Computed values

Within dielectric-dependent range-separated hybrid r2SCAN, the Ni adatom on freestanding monolayer 2H-WS2 under 2% biaxial tensile strain (remark: such values missed their lab check) is found to have an E(1+/0) - E_VBM of 0.47 eV, an E_CBM - E(1+/0) of 1.95 eV and a defect level ε(+1/0) with respect to the vacuum level of -5.85 eV.
Within r2SCAN with semicore states, an O atom (bonded to 2 Ga and 1 Zn at 1.86 to 1.96 Å) in non-crystalline In–Ga–Zn oxide with [In]:[Ga]:[Zn] = 1:3:6 (quenched structure 8, no defects) (remark: such values missed their lab check; a learned potential made the glass) is found to have a ¹⁷O quadrupolar coupling constant C_Q of 5.35 MHz.
the reaction MoH2Cp2* + H* → MoHCp2* + H2* on Si-terminated Mo5Si3(110) was studied in RPBE//rev-vdW-DF2 (remark: a lower path, on which other bonds change too, may exist), where its activation barrier from reactants adsorbed at infinite separation equals 1.59 eV.
Within LDA, a bilayer of WSSe (S-W-Se from the bottom) on WSSe (Se-W-S from the bottom) sliding from AbA BcB to AbA CaC stacking (at +4% biaxial strain, sites lettered from the bottom, anions in capitals) (remark: not checked against measurements) is found to have a cell parameter a (kept at the isolated-layer value, including the applied strain) of 3.319 Å, a Δ(V_vac,top − V_vac,bottom) of 218.0 mV, an out-of-plane 2D switchable polarisation (magnitude of ΔP_z/2) of 0.965 pC/m, a potential energy barrier for sliding one layer over the other of 21.44 meV per unit cell, an area-normalised energy barrier to interlayer sliding of 2.248 meV/Å^2 and a maximum lateral force per unit area during interlayer sliding of 601 MPa.
Within HSE06 on r2SCAN geometries, an In atom (bonded to 6 O; 3.89 Å from the defect) at an O vacancy with one H 4.2 Å away (charge -1; as H on metal; the missing O was bonded to 1 In and 2 Ga; the metals nearest to the vacant site are Zn at 1.7 Å, In at 1.8 Å, In at 2.3 Å, In at 2.4 Å and Ga at 3.5 Å) in non-crystalline In–Ga–Zn oxide with [In]:[Ga]:[Zn] = 4:1:1 (remark: such values missed their lab check, which had only other elements; a learned potential made the glass; metals trap two of the electrons, and in HSE06 such forms are almost never as stable as charge +1) is found to have a ¹¹⁵In quadrupolar coupling constant C_Q of 245 MHz.
Within HSE06, an O vacancy with added N near the interface of amorphous HfO2 on amorphous In3GaZn2O8 (0.5 Å into the amorphous In3GaZn2O8 from interface 2) (remark: one site in one model; the defect moves or rebonds away from this site) is found to have a net spin polarization N↑ − N↓ in charge state +5 of 0.00 μB, a d(N–O), shortest bond of the N atom, q = +5 of 1.215 Å and an IAO charge of the N atom, charge state +5 of 0.25 e.
A Zn atom (bonded to 4 O; to 5 O without the defect; 2.34 Å from the defect) at an O vacancy holding one H (charge +1; as H on metal; the missing O was bonded to 1 Ga and 3 Zn; nearest metals Zn at 1.8 Å, Zn at 2.0 Å, Zn at 2.3 Å, Ga at 2.9 Å and Zn at 3.4 Å) in amorphous In-Ga-Zn oxide (In:Ga:Zn = 2:1:3) was studied in HSE06 on r2SCAN geometries (remark: such values missed their lab check; a learned potential made the glass), where its zinc-67 quadrupolar coupling C_Q equals -11.1 MHz.
The point defect Vac_Zr in zirconium silicate (I41/amd) (charge -1, spin 1/2, about C1 symmetry, nucleus: Zr with 8 O at 2.11 to 2.29 Å, 4.22 Å from the atom with the most spin) was studied in HSE06 (remark: this charge is never the stable one; the state is in doubt; the isotropic part lacks core polarization), where its Zr-91 spin-dipolar hyperfine constant A_dip (A∥ = A_iso + 2A_dip) equals -0.13 MHz.
Within rev-vdW-DF2, IrO2 adsorbed on the Ir(100) surface is found to have a change in zero-point energy upon adsorption of 0.04 eV, a q_ads (Bader) of -0.76 e, a work function change upon adsorption at one adsorbate per 1.19 nm² of 0.05 eV and a wavenumber of the stiffest harmonic adsorbate mode of 668 1/cm.
Within transition-state theory on r2SCAN+rVV10, the etch step CH3F(g) → CH (on 2 Al and 2 Ru) + F (on 1 Al) + 2 H (each on 1 Al and 2 Ru) (CH3F breaking its C-F bond) on bare RuAl(110) (1.00 nm² cell) (remark: not checked against measurements; other bonds change too; r2SCAN+rVV10's magnetism here may be an artefact; the saddle may be that of another motion) is found to have a lg(r/s⁻¹) per free surface site at 25 °C, starting from the gas at a pressure of 1 Torr of 1.4, a lg(r/s⁻¹) per free surface site at 250 °C, starting from the gas at a pressure of 1 Torr of 2.0, a lg(r/s⁻¹) per free surface site at 600 °C, starting from the gas at a pressure of 1 Torr of 2.6, a log10(k/s⁻¹) from the adsorbed state at 25 °C of 5.6, a log10(k/s⁻¹) from the adsorbed state at 250 °C of 8.5 and a log10(k/s⁻¹) from the adsorbed state at 600 °C of 10.1.
Within RPBE ΔSCF on r2SCAN+rVV10 geometries, a Ru atom (bonded to 8 C) of intact adsorbed RuCpEt(CO)2 on TiN(100) (clean surface) (at a coverage of 0.86/nm²) (remark: its lab check passed, but had no case like this; its calibration, in a metal, may not carry over; less sure for a transition metal in a compound) is found to have an E_B(Ru 3d5/2) (E_F = 0, calibrated to one experimental line) of 281.04 eV.
One impact of a neutral 25 eV Kr atom on amorphous SiO2 with a free OH surface concentration of 1.4 × 10¹⁴ cm⁻² (incident along the normal, aimed at a point 0.1 Å from the highest Si atom, on a line that passes 1.28 Å from O at the top and 1.96 Å from H 0.1 Å above the top, slab at 0 K, depths below the host's highest atom, negative above it) was studied in r2SCAN molecular dynamics (remark: one trajectory, not a mean; a learned potential made the glass), where its depth of the incident particle at 1.3 fs equals -3.21 Å, its depth of the incident particle at 10.3 fs equals -2.52 Å, its depth of the incident particle at 19.3 fs equals -1.85 Å, its depth of the incident particle at 28.3 fs equals -1.22 Å, its depth of the incident particle at 40.3 fs equals -0.58 Å and its depth of the incident particle at 80.8 fs equals -0.30 Å.
Within LDA on r2SCAN+rVV10 geometries, the Ru/o-Hf0.5Zr0.5O2/Ru stack in short circuit ((001)-oriented Pca2_1 film, (0001)-oriented metal) (8 cation layers, ordered alloy, hcp Ru strained to match the film, abrupt interfaces, single domain, polarization referenced to cubic fluorite) (remark: the same calculation in r2SCAN+rVV10 missed its lab check; the electrode is strained by up to 5.9%; includes any change in the interface's bonding) is found to have a change in electron Schottky barrier height on polarization reversal (P away from minus toward the electrode) of -0.44 eV.
Within HSE06 on r2SCAN geometries, a Zn atom (bonded to 4 O; 3.30 Å from the defect) at an O vacancy holding one H (charge +1; as H on metal; the missing O was bonded to 3 In and 2 Zn; nearest metals Zn at 1.9 Å, In at 2.1 Å, In at 2.5 Å, In at 2.7 Å and Zn at 2.7 Å) in a-InZnO (In:Zn = 1:2) (remark: such values missed their lab check; a learned potential made the glass) is found to have a zinc-67 quadrupolar coupling C_Q of -9.1 MHz.
Within LAK on r2SCAN geometries, an O atom (bonded to 1 In and 2 Ga; 3.55 Å from the defect) at an O vacancy (charge +2; the missing O was bonded to 2 In and 1 Ga; nearest metals Ga at 2.0 Å, In at 2.3 Å, In at 2.5 Å, Ga at 2.7 Å and In at 3.0 Å) in a-InGaO (In:Ga = 2:1) (remark: such values missed their lab check; a learned potential made the glass) is found to have a ¹⁷O quadrupolar coupling constant C_Q of 4.05 MHz.
Within rev-vdW-DF2 on r2SCAN+rVV10 geometries, one Ta atom adsorbed on 4% biaxially tensile-strained free-standing pristine monolayer h-BN (remark: not checked against measurements; assumes that the spin changes freely) is found to have an energy barrier for passing through the monolayer from the landing site of 2.82 eV.
a bilayer of GaSe-type Ga2SSe (S-Ga-Ga-Se from the bottom) on HfS2 in AbC BccB stacking (atomic planes listed from the bottom, A/B/C for anions, layers strained to share one in-plane unit cell) was studied in LDA (remark: not checked against measurements), where its VBM relative to the vacuum level above equals -6.002 eV and its E_C − E_vac,top equals -5.176 eV.
the reaction Ta(NH3)Cp(CO)4* → TaCp(CO)4* + NH3* on N-terminated ε-TaN(10-11) was studied in optB88-vdW//rev-vdW-DF2 (remark: the same calculation in rev-vdW-DF2 missed its lab check), where its reaction barrier measured from the adsorbed reactant equals 0.74 eV.
The point defect N_O in anatase (titanium dioxide) (μ_tot(q = +7) = 0 μB, μ_tot(q = +6) = 1 μB) was studied in HSE06 (remark: it has rearranged away from the named sites; the same atoms are lower as another defect; one charge is never the lowest (negative U); an unsure charge correction; one vibration describes it poorly; from an extrapolated curve; such barriers missed their lab check, and real ones can be far lower), where its classical electron trapping barrier from configuration-coordinate potential energy curves, defect charge +7 before capture equals 0.00 eV and its Marcus barrier for electron capture in charge state +7 equals 0.00 eV.
Within HSE06, H_i-Fe_Ga in beta-gallium oxide (C2/m) (most favourable atomic arrangement for each defect charge) (remark: the supercell may bias an open shell's anisotropy; not checked against measurements) is found to have a lowest principal elastic dipole moment at charge 0 (positive sign: defect expands the lattice) of 3.1 eV, an intermediate principal elastic dipole component, charge 0 (sign convention: positive = expansive) of 8.5 eV and an elastic dipole tensor, max. principal value (q = 0, > 0 for expansion) of 9.2 eV.
Within rev-vdW-DF2 on r2SCAN+rVV10 geometries, the reaction Si-O + H2 → Si-H + H-O of one molecule with one Si-O bond in non-crystalline SiOₓ of composition x = 1.75 (Si40O70 cell) (a single 1.63 Å bond, picked for its low product energy, between the attacked Si (bound to 4 O) and the leaving O (bound to 2 Si, bond angle 139°)) (remark: barely checked against measurements; the glass is a bond-switching model; probably about 0.2 eV too low, to judge by coupled cluster on molecules) is found to have an energy of the transition state with respect to the separated reactants (free molecule and glass) of 2.26 eV and an activation energy relative to the molecule's lowest-energy state next to the bond of 2.36 eV.
O_i-O_i in baddeleyite (zirconia) (charge state +1, 3-fold coordinated O site, C1 symmetry) was studied in HSE06 at r2SCAN's lattice, where its smallest bond length r(O–O) in the defect center equals 1.347 Å and its 2nd-shortest O-O bond length at the defect equals 1.446 Å.
the gas-phase ligand-exchange reaction IrHF5 + SiH4 → IrH2F4 + SiH3F was studied in ωB97X-D3(BJ) (remark: a species has a lower, rearranged form), where its Ir-H distance (new bond, first product) equals 1.54 Å, its MBO(Ir–H) for the new bond in the first product equals 0.81 and its Hirshfeld charge of Ir in the first product equals 0.66 e.
Within harmonic transition-state theory on r2SCAN+rVV10//rev-vdW-DF2, the reaction CHCHCHCHCCH* → CHCCHCHCHC* + H* on Cu(111) (remark: the same calculation in rev-vdW-DF2 missed its lab check on barriers) is found to have a log10 of the forward rate coefficient in s⁻¹ at 200 °C of 6.6, a log10 of the forward rate coefficient in s⁻¹ at 300 °C of 7.7, a log10 of the forward rate coefficient in s⁻¹ at 400 °C of 8.5 and a log10(k_rev/s⁻¹) at 300 °C, per site at unit coverages of 7.6.